First-principles data

## Co2FeAl (space group Fm-3m), Cu substituting for Fe, 12.5% Cu
optB86b-vdW results
density of electronic states g(E) within roughly 0.4 eV on either side of the Fermi level: 0.529 states/eV per atom
near-EF spin polarization: -10.63 %
total spin magnetic moment of the cell: 33.29 Bohr magnetons
maximum local spin moment: 2.678 Bohr magnetons

## Ag2GeSSe2 (space group Cmc21)
DFT (PBEsol) results
formation enthalpy: -0.17 eV per atom

## MoPt2Si3 (space group Pmc21), Cu substituting for Pt (10-fold site), 1 in 8
r²SCAN+rVV10 results
ΔE_sub: 1.58 eV

## Ag4ZnCdGe2Se6Te2 (space group Pm)
PET-OMAD-S (machine-learned potential) results
Hill-averaged shear modulus GH: 13.17 GPa
aggregate Young's modulus Y (VRH): 36.24 GPa
max. Γ phonon freq. (computed cell): 261.1 cm-1
energy of mixing ΔE_mix (reference states: Ag2ZnGeSe3Te and Ag2CdGeSe3Te, both in space group Amm2): 0.699 meV atom⁻¹
Poisson's ratio (Voigt–Reuss–Hill average): 0.376
polycrystalline longitudinal sound velocity: 3.369 km/s

## copper titanium germanide (CuTiGe) (space group I4/mmm), Ga-for-Ge substitution, 1-in-18 replacement
SG4 results
remark: doubtful: it includes the strain energy of another functional's geometry
ΔE_sub: 0.64 eV

## CdHg4Se2Te3 (space group Cm)
DFT (PBEsol) results
cell volume per atom: 32.3 Å³ per atom

## scandium zirconium tin carbide (ScZrSnC) (space group P63mc), (11-20) facet, film thickness 5.0 Å
HSE06 hybrid DFT results
work function φ: 3.16 eV

## copper zinc tin oxide (Cu2ZnSnO4) (space group C2/m), neutral Zn antisite on the Sn site, 32-atom simulation cell
r²SCAN+D3(BJ) results
total spin magnetic moment of the cell: 2 Bohr magnetons
maximum local spin moment: 0.227 Bohr magnetons

## barium calcium zinc germanide (BaCaZn2Ge2) (space group P-3m1), neutral Ca vacancy defect, 24-site supercell, all Δμ = 0 relative to the elemental phases
DFT-LDA results
remark: doubtful: it includes the strain energy of another functional's geometry
formation energy: 3.82 eV

## NbSeTe (space group R3m), sheet, 2 layers
MS-B86bl results
density of electronic states g(E) within roughly 0.2 eV on either side of the Fermi level: 0.968 states/eV per atom

## La2WN4 (space group Fddd)
BEEF-vdW results
calculated band-gap energy: 1.66 eV

## zirconium platinum silicide (Zr3Pt4Si4) (space group C2/m), Bi-for-Si substitution (next to 6 Pt and 3 Zr), 1-in-12 replacement
SOGGA results
density of electronic states g(E) within roughly 0.4 eV on either side of the Fermi level: 0.394 states/eV per atom

## AuCu2Sn4, (0001) film, about 9 Å thick (on the ordered crystal's own axes), with In for the outermost Sn
r2SCAN meta-GGA results
remark: doubtful
work function φ: 3.86 eV

## cadmium mercury oxide (Cd2HgO3) (space group Cm), neutral Hg vacancy defect, 30-atom simulation cell
HSE06 hybrid DFT results
calculated energy gap between occupied and unoccupied states: 0.193 eV
total spin magnetic moment of the cell: 2 Bohr magnetons
maximum local spin moment: 0.708 Bohr magnetons

## magnesium mercury iodide (MgHgI2) (space group R-3m)
sX-LDA results
calculated direct band gap: 3.022 eV

## MgSc2In intermetallic (space group Pmmm), (1 1 0) facet, film thickness 7.7 Å
DFT (PBEsol) results
density of electronic states g(E) within roughly 0.2 eV on either side of the Fermi level: 1.352 states/eV per atom

## NaTl3Br4 (space group Cmmm)
r²SCAN+rVV10 results
calculated maximum bandgap in the neighbourhood of the Fermi energy: 2.325 eV
calculated energy gap between occupied and unoccupied states: 2.325 eV

## SrCaMg2Hg4Al4 (space group C2/m)
r2SCAN meta-GGA results
density: 6.653 g/cm^3
⟨dNN⟩: 2.829 Å
cell parameter a: 16.86 Å
unit cell dimension b: 4.578 Å
c-axis length: 7.944 Å
lattice parameter β (conventional cell): 117.8 °

## Ge4Zn2O4Br3Cl (space group P1)
DFT-LDA results
remark: doubtful: it includes the strain energy of another functional's geometry
energy of mixing ΔE_mix (reference states: Ge2ZnO2Cl2 and Ge2ZnO2Br2, both in space group C2/m): 0.988 meV atom⁻¹

## Ni8Cu intermetallic (space group I4/mmm), neutral Ni vacancy defect (next to 1 Cu and 11 Ni), nickel-rich, 27 atoms/cell
r2SCAN meta-GGA results
formation energy: 1.50 eV

## Pd9Al2Bi intermetallic (space group P4/mmm), neutral Pd vacancy defect (site 1 of 4), 48-site supercell, all Δμ = 0 relative to the elemental phases
PET-OMat-S (machine-learned potential) results
formation energy: 0.68 eV

## V2Te3 (space group R-3)
BEEF-vdW results
remark: not the ground state
density of electronic states g(E) within roughly 0.4 eV on either side of the Fermi level: 0.863 states/eV per atom
near-EF spin polarization: 87.23 %
maximum local spin moment: 2.120 Bohr magnetons

## BaCaSr2Cd4 (space group Pm)
HSE06 hybrid DFT results
calculated band-gap energy: 0.00 eV

## LaYMg4Cd2 (space group P4/mmm)
r2SCAN meta-GGA results
stiffness matrix element C33: 70.62 GPa
stiffness matrix element C44: 35.21 GPa
energy of mixing ΔE_mix (reference states: LaYCd6 and LaYMg6, both in space group P4/mmm): 21.87 meV atom⁻¹
Poisson's ratio (Voigt–Reuss–Hill average): 0.242
polycrystalline longitudinal sound velocity: 4.173 km/s
vt (polycrystal): 2.434 km/s

## CaLaIr4AsP3 (space group Imm2)
PET-OMat-S (machine-learned potential) results
max. Γ phonon freq. (computed cell): 371.8 cm-1

## zirconium ruthenium silicide (Zr3Ru2Si4) (space group C2/m), (0 1 0) facet, film thickness 6.0 Å
PET-MAD-S 1.6 (machine-learned potential) results
surface formation energy: 2.20 J/m²

## AuAg4Sn intermetallic, (010) thin film, roughly 9 angstroms thick, using the ordered phase's crystallographic axes, outermost tin atoms replaced by antimony
DFT (PBEsol) results
⟨dNN⟩: 2.784 Å
vertical height h between the lowest and highest atoms: 7.815 Å
separation between a replacement atom and the closest atom in the rest of the thin film: 2.852 Å

## Rb4AlIn3Bi4H4 (space group P3m1)
DFT (PBEsol) results
formation enthalpy: -0.23 eV per atom

## Nb3Ru intermetallic, (010) thin film, ~9 Å thick ({110} of the parent cubic lattice), outermost Nb replaced by V
r2SCAN meta-GGA results
remark: doubtful
density of electronic states g(E) within roughly 0.2 eV on either side of the Fermi level: 1.050 states/eV per atom

## TiCo3 intermetallic, (0001) thin film, ~8 Å thick, outermost Ti replaced by Pt
DFT (PBEsol) results
remark: doubtful
magnetic moment per atom: 0.95 μ_B/atom

## SnC2N2S2 (space group P-1), Cl-for-S substitution (site 1 of 2), 1-in-8 replacement
DD-RSH-CAM results
calculated energy gap between occupied and unoccupied states: 2.652 eV
total spin magnetic moment of the cell: 1 Bohr magnetons
maximum local spin moment: 0.339 Bohr magnetons

## Sc4SnC2Se (space group P-6m2), (11-20) facet, film thickness 8.5 Å
r2SCAN meta-GGA results
calculated band-gap energy: 0.22 eV